{"compound": "gallium aluminum phosphide Ga₃AlP₄", "space_group": "P4̄3m", "system": "gold at an interstitial site (Auᵢ), ordered alloy", "method": "r2SCAN", "Q_Bader(Au), q = +1 [e]": -0.41, "Q_Bader(Au), q = -1 [e]": -0.33}